Simulation summary

A Zr atom (bonded to 3 N and 5 C) of intact adsorbed ZrCp(NMe2)3 on clean Cu(111) (coverage = 0.67/nm2) was studied in r²SCAN+rVV10, where its Zr–N bond length equals 2.15 Å, its shortest Zr–C bond length equals 2.58 Å, its Zr-C bond length (max) equals 2.61 Å and its height relative to the topmost heavy atom of the surface before adsorption equals 3.0 Å.